## o-hafnium(IV) oxide [No. 29], substitutional yttrium on the hafnium site, net spin 2 μB at charge +1 and 1 μB at charge 0
DD-r2SCAN results
remark: the same atoms are lower as another defect; such values missed their lab check
vertical luminescence energy for conduction-band electron capture, initial defect charge +1: 4.64 eV
E_opt (vertical), hole photoionization to the valence band from charge +1: 2.23 eV